First-principles data

At the DFT (PBEsol) level, Ag3CuSe2 in Ibam, No. 72 (remark: doubtful: it relaxed to a cell whose proportions differ from the given one's by over 8%) shows an E − E(R32) of 5.11 meV per atom.